Formula, Symmetry, Theory, Remark, "Energy of mixing ΔE_mix (reference states: Bi4Se5Te and Bi4S5Te, both in space group C2/m) [meV per atom]"
Bi4 S4 Se1 Te1, No. 8, revTPSS, doubtful: it includes the strain energy of another functional's geometry, 2.166